First-principles data

r²SCAN predicts that TaS4 (space group P4/mcc) has a crystallographic density D$_x$ of 5.45 g/cc, an energy above the convex hull of competing phases of 133 meV/atom, an energy of cohesion of 4.58 eV atom⁻¹ and a N(E$_F$) of 0.19 per eV per atom.
r²SCAN+D4 gives CdGe15Si16S48 (space group P1) a crystallographic density D$_x$ of 2.84 g/cc and an energy above the convex hull of competing phases of 30 meV/atom.
r²SCAN gives K$_4$Au$_8$Ga (space group C2/m) a crystallographic density D$_x$ of 9.15 g/cc, an energy above the convex hull of competing phases of -28 meV/atom, an energy of cohesion of 2.97 eV atom⁻¹ and a N(E$_F$) of 0.23 per eV per atom.
rev-vdW-DF2 predicts that SnMoO$_2$ (space group P3m1) has a crystallographic density D$_x$ of 7.57 g/cc, an energy above the convex hull of competing phases of 305 meV/atom and a N(E$_F$) of 0.45 per eV per atom.